In4GaP5 in R3m, on the lattice of In4GaAs5 | GW (G0W0 from r²SCAN) | calculated band gap 0.7 eV; vs measured: unstrained Ga0.2In0.8P (alloy, F-43m): band gap 1.54 eV (single crystal, 300 K, direct, absorption)